Simulation summary

Formula  Case  Method  Remark  Result
hydroxylated α-cristobalite SiO2(101) with 4.9 single silanols per nm²  reaction O-HfCl3* + H2O2 → O-HfCl2(OOH)* + HCl (co-reactant's ligand exchange; following O-H* + HfCl4 → O-HfCl3* + HCl; the grafted Hf is bonded to one O and one OH of the surface), surface supercell of 1.63 nm²  transition-state theory on HSE06-D3(BJ)//r2SCAN+rVV10  r2SCAN+rVV10 missed its lab check on barriers; the products lie above the transition state  log10 of the rate constant in s⁻¹ from the adsorbed state at 300 °C 5.1; log10 of the rate constant in s⁻¹ from the adsorbed state at 400 °C 6.0
Si(001)-(2×1) with all other surface sites capped by H  reaction SiH2Cl2(g) → SiH2Cl* + Cl* (dissociative adsorption; SiH2Cl goes to the Si atom and Cl to the Ga atom) at the two atoms of one dimer (bare Si and bare Ga), surface supercell of 2.36 nm²  transition-state theory on HSE06-D3(BJ)//r2SCAN+rVV10 with a ωB97M-V cluster correction  r2SCAN+rVV10 missed its lab check on barriers  log10 of the rate constant in s⁻¹ from the adsorbed state at 800 °C 9.5; log10 of the rate constant in s⁻¹ from the adsorbed state at 1000 °C 9.9
Ge(100)-(2×1), with one H on each dimer atom  etch step (*Ge)2(*GeH)GeH + H2O(g) + H2O(g) → (*Ge)2(*GeH)Ge(OH) + H2(g) + H2O(g) (H2O replacing H, with a second H2O as the proton's relay), 1.28 nm² cell  transition-state theory on HSE06-D3(BJ)//r2SCAN+rVV10 with a CCSD(T) cluster correction  r2SCAN+rVV10 missed its lab check on barriers  log10 of the rate constant in s⁻¹ for reaction from the adsorbed state at 25 °C -23.6; log10 of the rate constant in s⁻¹ for reaction from the adsorbed state at 250 °C -9.3; log10 of the rate constant in s⁻¹ for reaction from the adsorbed state at 600 °C -1.7
otherwise clean silicon (001) surface with 2×1 periodicity and a single germanium atom immediately below the reaction site  reaction SiH2* → SiH* + H* (decomposition of an adsorbed fragment; the group's H moves to a surface Si atom that is two bonds from its site) bridging the two atoms of one dimer (Si and Si), surface supercell of 2.36 nm²  transition-state theory on r2SCAN+rVV10  this method missed its lab check on barriers; the path was followed in a higher electronic state  log₁₀ of the first-order rate constant for barrier crossing at 400 °C, in s⁻¹ 5.5; log₁₀ of the first-order rate constant for barrier crossing at 600 °C, in s⁻¹ 7.2; log₁₀ of the first-order rate constant for barrier crossing at 800 °C, in s⁻¹ 8.3; log₁₀ of the first-order rate constant for barrier crossing at 1000 °C, in s⁻¹ 9.1
clean AlN(10-10) surface  reaction Ge (adatom) + Al (top layer) → Ge (top layer) + Al (adatom) (an adatom's exchange into the top layer), surface supercell of 1.23 nm²  transition-state theory on r2SCAN+rVV10  not checked against measurements  log₁₀ of the first-order rate constant for barrier crossing at 1100 °C, in s⁻¹ 3.9; log₁₀ of the first-order rate constant for barrier crossing at 1350 °C, in s⁻¹ 5.3; log₁₀ of the first-order rate constant for barrier crossing at 1600 °C, in s⁻¹ 6.3
Si(100)-(2×1), with one Cl on each dimer atom  etch step (*Si)GeCl3 + HCl(g) → *SiH + GeCl4(g) (HCl breaking the last Ge-Si back bond; once the site has reacted with 2 Cl2; Ge in place of the reacting Si atom), 1.18 nm² cell  transition-state theory on RPBE//r2SCAN+rVV10  r2SCAN+rVV10 missed its lab check on barriers; includes the strain of a crowded layer  base-10 logarithm of the forward rate constant in s⁻¹ at 25 °C, with an intermediate as the initial state -6.1; base-10 logarithm of the forward rate constant in s⁻¹ at 250 °C, with an intermediate as the initial state 1.1; base-10 logarithm of the forward rate constant in s⁻¹ at 600 °C, with an intermediate as the initial state 5.0
otherwise clean GaAs(001)-β2(2×4)  reaction CH3* + H* → CH4(g) (recombinative desorption) at a threefold atom at the trench's edge and the dimer atom that it bears (Ga-CH3 and As-H), 2.55 nm² cell  transition-state theory on RPBE//r2SCAN+rVV10  r2SCAN+rVV10 missed its lab check on barriers; a higher saddle may lie on the way; the surface rearranged as it relaxed  log₁₀ of the first-order rate constant for barrier crossing at 400 °C, in s⁻¹ 1.4; log₁₀ of the first-order rate constant for barrier crossing at 550 °C, in s⁻¹ 3.5; log₁₀ of the first-order rate constant for barrier crossing at 700 °C, in s⁻¹ 5.1
clean Si(001)-2×1 at an in-plane strain of +1.5%  reaction Al (second layer) + Si (top layer) → Al (top layer) + Si (second layer) (direct exchange between the top two layers; the two bonded atoms swap places directly, with no adatom or vacancy to help), surface supercell of 2.44 nm²  transition-state theory on HSE06-D3(BJ)//r2SCAN+rVV10  not checked against measurements; a bare dimer is flat rather than buckled in some state; its electronic state is in doubt; on this stretched face a flat dimer may be lower  log₁₀ of the first-order rate constant for barrier crossing at 400 °C, in s⁻¹ 0.0; log₁₀ of the first-order rate constant for barrier crossing at 600 °C, in s⁻¹ 3.2; log₁₀ of the first-order rate constant for barrier crossing at 800 °C, in s⁻¹ 5.2; log₁₀ of the first-order rate constant for barrier crossing at 1000 °C, in s⁻¹ 6.5
amorphous Si2N2O with 1.7 NH2, 3.4 OH and 3.4 NH per nm²  etch step (*NH)2(*O)SiF + HF(g) + H2O(g) → (*NH)2SiF2 + *OH + H2O(g) (HF breaking the Si-O back bond, with H2O as the proton's relay), at the Si that starts bonded to F at 1.59, O at 1.64, N at 1.69 and N at 1.71 Å, whose 1.64 Å bond breaks, 1.18 nm² cell  transition-state theory on rev-vdW-DF2//r2SCAN+rVV10  r2SCAN+rVV10 missed its lab check on barriers; a lower path may exist; its edge-sharing tetrahedra may be unusually reactive; one patch of a glass that a learned potential made; one site of one small amorphous model; the surface is metastable, as it has a lower form  log10 of the rate constant in s⁻¹ for reaction from the adsorbed state at 25 °C -19.1; log10 of the rate constant in s⁻¹ for reaction from the adsorbed state at 250 °C -6.0; log10 of the rate constant in s⁻¹ for reaction from the adsorbed state at 600 °C 1.0
otherwise clean (11-20)-oriented GaN surface  reaction C2H5* + H* → C2H6(g) (recombinative desorption) at two bonded surface atoms (Ga-C2H5 and N-H), surface supercell of 1.14 nm²  transition-state theory on ωB97M-V//r2SCAN+rVV10  r2SCAN+rVV10 missed its lab check on barriers  log₁₀ of the first-order rate constant for barrier crossing at 700 °C, in s⁻¹ 2.1; log₁₀ of the first-order rate constant for barrier crossing at 900 °C, in s⁻¹ 4.1; log₁₀ of the first-order rate constant for barrier crossing at 1100 °C, in s⁻¹ 5.4
hydroxylated wurtzite ZnO(0001), with 5.6 bridging OH per nm²  reaction O-H* + ZnEt2 → O-ZnEt* + C2H6 (first ligand exchange), 1.08 nm² cell  transition-state theory on r2SCAN+rVV10  this method missed its lab check on barriers; a barrierless path may exist; a higher saddle may lie on the way; the polar slab has an unscreened field  base-10 logarithm of the rate constant (s⁻¹) at 100 °C, with an intermediate as the initial state -2.0; base-10 logarithm of the rate constant (s⁻¹) at 200 °C, with an intermediate as the initial state 1.0; base-10 logarithm of the rate constant (s⁻¹) at 300 °C, with an intermediate as the initial state 3.0; base-10 logarithm of the rate constant (s⁻¹) at 400 °C, with an intermediate as the initial state 4.4
mixed-dimer (2×4) reconstruction of clean InP(001)  reaction AsH2C(CH3)3(g) → AsHC(CH3)3* + H* (dissociative adsorption; AsHC(CH3)3 goes to the In atom and H to the P atom) at the two atoms of one dimer (bare In and bare P), surface supercell of 2.77 nm²  transition-state theory on HSE06-D3(BJ)//r2SCAN+rVV10  r2SCAN+rVV10 missed its lab check on barriers  log10 of the rate constant in s⁻¹ from the adsorbed state at 400 °C 4.7; log10 of the rate constant in s⁻¹ from the adsorbed state at 550 °C 6.1; log10 of the rate constant in s⁻¹ from the adsorbed state at 700 °C 7.2
(0001) surface of ruthenium carrying 4.0 F per nm² on the terrace  etch step *RuF3 + *F → RuF4(g) (the Ru is an adatom, and takes F from the terrace), cell area 1.01 nm²  transition-state theory on RPBE//r2SCAN+rVV10  not checked against measurements; a higher saddle may lie on the way; a structure isn't fully relaxed; its electronic state is in doubt; the products lie above the transition state  log10 of the barrier-crossing rate constant in s⁻¹ at 25 °C 2.2; log10 of the barrier-crossing rate constant in s⁻¹ at 250 °C 6.6; log10 of the barrier-crossing rate constant in s⁻¹ at 600 °C 9.0
a-HfO2 with an areal fluorine density of 6.7×10¹⁴ cm⁻²  ligand transfer F* + HCl → Cl* + HF, which hands Cl to a top Hf atom (originally bonded to 5 F and 1 O), cell area 1.19 nm²  transition-state theory on HSE06-D3(BJ)//r2SCAN+rVV10  r2SCAN+rVV10 missed its lab check on barriers; a lower path may exist; a more strongly bound state lies off this path; one patch of a glass that a learned potential made; the barrier may be largely the molecule's release from another site; the products lie above the transition state; the surface is metastable, as it has a lower form  log10 of the rate constant (s⁻¹) from the adsorbed state at 150 °C 4.7; log10 of the rate constant (s⁻¹) from the adsorbed state at 250 °C 6.3; log10 of the rate constant (s⁻¹) from the adsorbed state at 350 °C 7.4
H-covered 4H-SiC(0001) with one adatom bound to each topmost Si  etch step (*C)3SiH + HF(g) + H2O(g) → (*C)3SiF + H2(g) + H2O(g) (HF replacing H, with H2O as the proton's relay), in-plane cell area of 0.98 nm²  transition-state theory on RPBE//r2SCAN+rVV10  r2SCAN+rVV10 missed its lab check on barriers; on the hexagonally stacked one of this polytype's two terraces  log10 of the rate constant in s⁻¹ for reaction from the adsorbed state at 25 °C -20.8; log10 of the rate constant in s⁻¹ for reaction from the adsorbed state at 250 °C -7.6
β-Si3N4(0001) with 6.0 NH2 and 6.0 NH per nm²  reaction N-HfCl(NH2)2* + NH3 → N-Hf(NH2)3* + HCl (co-reactant's ligand exchange; following N-H* + HfCl4 → N-HfCl3* + HCl and then N-HfCl3* + NH3 → N-HfCl2(NH2)* + HCl and then N-HfCl2(NH2)* + NH3 → N-HfCl(NH2)2* + HCl; the grafted Hf is bonded to one N and three NH2 of the surface), 1.50 nm² cell  transition-state theory on r2SCAN+rVV10  this method missed its lab check on barriers; the products lie above the transition state  log10 of the rate constant in s⁻¹ from the adsorbed state at 300 °C 4.3; log10 of the rate constant in s⁻¹ from the adsorbed state at 400 °C 5.4
bare amorphous InGaZnO4  reaction NH3 → NH2* + H* (dissociative adsorption), 1.16 nm² cell  transition-state theory on HSE06-D3(BJ)//r2SCAN+rVV10  r2SCAN+rVV10 missed its lab check on barriers; one patch of a glass that a learned potential made  log10 of the rate constant (s⁻¹) for reaction from the adsorbed state at 100 °C 2.2; log10 of the rate constant (s⁻¹) for reaction from the adsorbed state at 200 °C 4.4; log10 of the rate constant (s⁻¹) for reaction from the adsorbed state at 300 °C 5.8; log10 of the rate constant (s⁻¹) for reaction from the adsorbed state at 400 °C 6.8
clean Si(001)-2×1 at an in-plane strain of −1.5%  reaction As (second layer) + Si (top layer) → As (top layer) + Si (second layer) (direct exchange between the top two layers; the two bonded atoms swap places directly, with no adatom or vacancy to help), surface supercell of 2.29 nm²  transition-state theory on HSE06-D3(BJ)//r2SCAN+rVV10  not checked against measurements; its electronic state is in doubt  log₁₀ of the first-order rate constant for barrier crossing at 400 °C, in s⁻¹ 3.2; log₁₀ of the first-order rate constant for barrier crossing at 600 °C, in s⁻¹ 5.5; log₁₀ of the first-order rate constant for barrier crossing at 800 °C, in s⁻¹ 7.0; log₁₀ of the first-order rate constant for barrier crossing at 1000 °C, in s⁻¹ 8.0
clean Si0.75Ge0.25(001)-2×1, strained to the lattice of Si (−1.0%)  reaction AsH3(g) → AsH2* + H* (dissociative adsorption) at the two atoms of one dimer (bare Ge and bare Ge), 2.36 nm² cell  transition-state theory on HSE06-D3(BJ)//r2SCAN+rVV10  r2SCAN+rVV10 missed its lab check on barriers; one random arrangement of the alloy; the adsorbed state is at another site  log10 of the rate constant in s⁻¹ from the adsorbed state at 400 °C 5.7; log10 of the rate constant in s⁻¹ from the adsorbed state at 600 °C 7.3; log10 of the rate constant in s⁻¹ from the adsorbed state at 800 °C 8.3; log10 of the rate constant in s⁻¹ from the adsorbed state at 1000 °C 9.0
hydroxylated monoclinic ZrO2(-111), with 4.5 bridging OH per nm²  reaction O-H* + InMe3 → O-InMe2* + CH4 (first ligand exchange), 1.33 nm² cell  transition-state theory on HSE06-D3(BJ)//r2SCAN+rVV10  r2SCAN+rVV10 missed its lab check on barriers  log10 of the rate constant (s⁻¹) for reaction from the adsorbed state at 100 °C 3.1; log10 of the rate constant (s⁻¹) for reaction from the adsorbed state at 200 °C 5.3; log10 of the rate constant (s⁻¹) for reaction from the adsorbed state at 300 °C 6.7; log10 of the rate constant (s⁻¹) for reaction from the adsorbed state at 400 °C 7.7
hydroxylated α-Al2O3(0001), with 15.3 bridging OH per nm²  reaction O-H* + InMe3 → O-InMe2* + CH4 (first ligand exchange), 1.37 nm² cell  transition-state theory on HSE06-D3(BJ)//r2SCAN+rVV10  r2SCAN+rVV10 missed its lab check on barriers  log10 of the rate constant in s⁻¹ from the adsorbed state at 400 °C 5.5